trimanganese silicide (110) (space group Fm$\bar{3}$m), outermost layer Mn$_3$Si, subsurface Mn$_3$Si by DFT (r2SCAN) → perpendicular relaxation of the outermost manganese atoms away from the slab's central plane 0.11 Å, perpendicular relaxation of the outermost silicon atoms away from the slab's central plane 0.04 Å